Computed values

Calculations on In₃P₂Sb (space group #119) with DFT (PBEsol) yield a frequency of the lowest Γ-point optical mode (negative values denote imaginary frequencies) of 40.26 1/cm.

With DFT (PBE), we obtain for AlN₂Y (space group #166) a frequency of the lowest Γ-point optical mode (negative values denote imaginary frequencies) of 156.1 1/cm, an average high-frequency dielectric constant of 8.061, a zero-frequency electronic refractive index (directional average) of 2.839 and an optical birefringence (extraordinary minus ordinary) of 0.044.

Calculations on ordered Ga₀.₈₇₅Al₀.₁₂₅N (space group #115) with DFT (PBEsol) yield a frequency of the lowest Γ-point optical mode (negative values denote imaginary frequencies) of 87.44 1/cm and an average high-frequency dielectric constant of 5.794.

With PET-OMat-S (machine-learned potential), we obtain for AlN₃Sc₂ (space group #12) a frequency of the lowest Γ-point optical mode (negative values denote imaginary frequencies) of 163.1 1/cm.

With DFT (PBE), we obtain for ilmenite-type MgGeO3 (space group R-3) a frequency of the lowest Γ-point optical mode (negative values denote imaginary frequencies) of 188.8 1/cm, an average high-frequency dielectric constant of 3.644, a zero-frequency electronic refractive index (directional average) of 1.909 and an optical birefringence (extraordinary minus ordinary) of -0.097. In the lab, MgGeO3 (phase not stated) shows a refractive index of 1.741 (at 589 nm, least principal value).

With rVV10, we obtain for PdO8ICl (space group R3) a frequency of the lowest Γ-point optical mode (negative values denote imaginary frequencies) of -97.25 1/cm.

With DFT (PBE), we obtain for B₆P (space group #166) ([0001] axis strained uniaxially by +0.5%) a frequency of the lowest Γ-point optical mode (negative values denote imaginary frequencies) of 328.5 1/cm, an average high-frequency dielectric constant of 7.540, a zero-frequency electronic refractive index (directional average) of 2.746 and an optical birefringence (extraordinary minus ordinary) of 0.001. As measured, unstrained B6P (R-3m) has a refractive index of 2.8 (at 589 nm, in the basal plane, 300 K).

Calculations on GaSe (space group #12) with rev-vdW-DF2 yield a frequency of the lowest Γ-point optical mode (negative values denote imaginary frequencies) of 93.85 1/cm.

With MACE-MPA-0+D3(BJ) (machine-learned potential), we obtain for ordered In₄Ge₀.₅Si₀.₅O₈ (space group #2) a frequency of the lowest Γ-point optical mode (negative values denote imaginary frequencies) of -158.1 1/cm.

Calculations on VFeB8 (space group P2/m) with MACE-MPA-0 (machine-learned potential) yield a frequency of the lowest Γ-point optical mode (negative values denote imaginary frequencies) of 250.6 1/cm.

With rev-vdW-DF2, we obtain for half-Heusler NiSnTi a frequency of the lowest Γ-point optical mode (negative values denote imaginary frequencies) of 215.9 1/cm.

With DFT (PBE), we obtain for a nanosheet of SeSn a frequency of the lowest Γ-point optical mode (negative values denote imaginary frequencies) of 47.12 1/cm.